Computed values

According to DFT (r2SCAN), ZrTa₃Pt₂Ge₄ (Cm, #8) (remark: doubtful: the cell and its end members may not have kept one structure) has an energy of mixing from Zr2PtGe2 and Ta2PtGe2 in the C2/m structure of 15.71 meV/atom.